First-principles data

Crystal  Symmetry  Method  Remark  Elastic Debye temperature θ_D [K]
LiCaBO3  P-1  DFT-PBEsol  -  507.8
Y2GaAl  P4/mmm  HSE12s  -  327.9
Mo2GaC  P-6m2  DFT-HSE06  -  579.9
AcLaTl2S4  P2/m  MACE-MPA-0 (machine-learned potential)  -  186.4
Zr3SiO  Cmcm  DFT-PBEsol  -  486.7
Hf2RuZn  P4/mmm  DFT-PBEsol  -  304.8
Sr2BiSbO6  C2/m  MACE-MPA-0 (machine-learned potential)  -  347.6
RuIr2Cu  P4/mmm  HSEsol  -  455.0
CdHg2ZnS4  Cm  MACE-MPA-0 (machine-learned potential)  -  198.4
Rb4MgP2  R-3m  DFT-PBEsol  -  158.5
AuAgCu2  P4/mmm  DFT-HSE06  -  220.8
Ti2CAs  R-3m  SevenNet-0 (machine-learned potential)  doubtful: it relaxed to a cell whose proportions differ from the given one's by over 8%  483.2